The reaction GeH3SiH3(g) + H* → SiH3* + GeH4(g) (exchange with a surface group; the molecule's Si atom gives one of its own H atoms to the leaving group, and takes the surface's) at a surface Si atom on 2×1-reconstructed silicon (001) surface passivated with hydrogen (in-plane supercell area of 2.36 nm²) was studied in r2SCAN+rVV10, where its Si–Si separation in the transition state (bond formed in the reaction) equals 3.24 Å, its TS bond length of the new Si-H bond equals 2.50 Å, its TS bond length of the new H-Ge bond equals 1.74 Å, its TS bond length of the scissile Si-Ge bond equals 2.81 Å, its interatomic Si-H distance at the TS for the shorter of two bonds that break equals 1.50 Å and its transition-state Si-H bond length, longer of the two bonds broken equals 1.61 Å.